{"formula": "Mg4ZnO5", "sg": "Immm", "xc": "SCAN", "electron effective mass [m0]": 0.36}
{"formula": "NaIrS2", "sg": "R3m", "xc": "DFT (PBEsol)", "electron effective mass [m0]": 0.34}
{"formula": "AgMg2GaS4", "sg": "I-42m", "xc": "HSE06 hybrid DFT", "electron effective mass [m0]": 0.24}
{"formula": "PbHg2MgS4", "sg": "I-4", "xc": "MVS", "electron effective mass [m0]": 1.05}
{"formula": "KYTe2", "sg": "P-3m1", "xc": "DFT (PBEsol)", "electron effective mass [m0]": 0.52}
{"formula": "Ba3Hf2PbO9", "sg": "P-3m1", "xc": "r²SCAN+rVV10", "remark": "doubtful", "electron effective mass [m0]": 0.65}
{"formula": "MgLu2GeO6", "sg": "R-3", "xc": "AM05", "electron effective mass [m0]": 0.38}
{"formula": "Hg2Zn3STe4", "sg": "R3m", "xc": "HISS", "electron effective mass [m0]": 0.10}
{"formula": "K2Na2STe", "sg": "P4mm", "xc": "DFT (PBEsol)", "electron effective mass [m0]": 0.25}
{"formula": "YLuInF7", "sg": "Amm2", "xc": "DFT (PBEsol)", "electron effective mass [m0]": 0.98}
{"formula": "BaMgCO3F2", "sg": "P6_3/m", "xc": "r2SCAN meta-GGA", "electron effective mass [m0]": 1.39}
{"formula": "RbVN2", "sg": "Fd-3m", "xc": "PBEsol+SOC", "electron effective mass [m0]": 0.21}